{"formula": "KScSn2O6", "sg": "Amm2", "xc": "SevenNet-0+D3(BJ) (machine-learned potential)", "lowest ω_opt(Γ) (< 0 if imaginary) [cm-1]": 37.92}
{"formula": "AlGa2N3", "sg": "Cmc21", "case": "+3.6% uniaxial strain along [010], other dimensions held", "xc": "DFT (PBEsol)", "lowest ω_opt(Γ) (< 0 if imaginary) [cm-1]": 151.2, "mean clamped-ion dielectric constant": 5.484, "long-wavelength refractive index n_∞ averaged over polarisation directions": 2.342}